A substitutional Al impurity at the Ga site in hexagonal GaN (charge 0, C3v symmetry, local vibrational mode: the highest of 2, 2-fold degenerate, in a phonon gap) was studied in r²SCAN, where its fractional contribution of the defect's aluminum atom to the kinetic energy of the mode equals 0.49, its fraction of the mode's kinetic energy on an N atom 1.89 Å from the defect's Al (largest fraction among 3 such atoms) equals 0.05, its mode kinetic energy fraction on N at 1.89 Å from the defect Al atom (2nd highest value among 3 such neighbors) equals 0.05, its fraction of the mode's kinetic energy on an N atom 1.89 Å from the defect's Al (3rd largest fraction among 3 such atoms) equals 0.05, its fraction of the mode's kinetic energy on a nearby Ga atom (larger contribution of 2 such atoms) equals 0.04 and its fraction of the mode's kinetic energy on a nearby Ga atom (smaller contribution of 2 such atoms) equals 0.04.